Computed values

crystal & space group & system & measured & functional & remark & calculated largest energy gap near the Fermi level [eV] & calculated E$_{gap}$ (HOMO-LUMO) [eV] \\
\hline
Li2O & Fm-3m & Cd substituting for Li, 3.85% Cd & undoped Li2O (Fm-3m): band gap = 8.0 eV (single crystal) & HSE06 & doubtful: the cells may differ in a second way, such as a distortion that only some of them made, so their differences needn't come from the stated change & 3.103 & 1.000 \\